NiAgIn2 (Imm2), (010) surface, 8.6 Å film by HISS => calculated band gap 0.0 eV
Ca₄Bi₃SbSe₈F₄ (I4mm, No. 107) by HSE06+D3(BJ) => calculated band gap 0.5 eV
ordered MoS₀.₅Se₀.₅Te (Cm, No. 8), two-dimensional structure, thickness 1 layer by HSE06+D3 => calculated band gap 1.8 eV
BaAg₂SiSe₂Te₂(100) surface (C2, No. 5), thickness t = 7.3 Å by DFT-HSE06 => calculated band gap 2.5 eV
ScRh₃(311) surface (Pm-3m, No. 221), thickness t = 4.7 Å by HISS => calculated band gap 0.0 eV
Ge₂TeSe₆ (C2/m, No. 12) by DFT-HSE06 => calculated band gap 0.0 eV
RaPtCl₆ (R-3m, No. 166) by mBEEF => calculated band gap 2.1 eV
TaCo₂B₄(001) surface (Immm, No. 71), thickness t = 12.4 Å by DFT (LDA) => calculated band gap 0.0 eV